Computed values

| formula | system | method | remark | lower limit of log10 r_uptake(Cu(111)) − log10 r_uptake(SiOCH) at 150 °C | lower limit of log10 r_uptake(Cu(111)) − log10 r_uptake(SiOCH) at 250 °C | lower limit of log10 r_uptake(Cu(111)) − log10 r_uptake(SiOCH) at 350 °C | maximum log10 ratio of uptake rates, Cu(111) over SiOCH, at 150 °C (upper bound) | maximum log10 ratio of uptake rates, Cu(111) over SiOCH, at 250 °C (upper bound) | maximum log10 ratio of uptake rates, Cu(111) over SiOCH, at 350 °C (upper bound) |
|---|---|---|---|---|---|---|---|---|---|
| clean Cu(111) vs. SiOCH modelled as methylated a-SiO2 with 2.8 Si-CH3/nm² and 1.4 OH/nm² | initial uptake of bis(ethylcyclopentadienyl)ruthenium after the inhibitor (dimethylamino)dimethyl(3,3,3-trifluoropropyl)silane (100 Pa; a layer with a one-molecule gap in each cell wherever it stays, which leaves SiOCH with none), precursor at 10 Pa | transition-state theory on optB88-vdW//r2SCAN+rVV10 (no better than guessing on published processes) | r2SCAN+rVV10 missed its lab check on sticking probabilities; first steps on ideal surfaces, not a film's selectivity; one patch of a glass that a learned potential made; the limits are for a further step that takes 1 s or no time; the slab may have a lower form; this approach missed its lab check on selectivity; uptake on Cu(111) may be too high; uptake on SiOCH may be too high | 9.4 | 9.8 | 7.6 | 18.1 | 13.2 | 10.4 |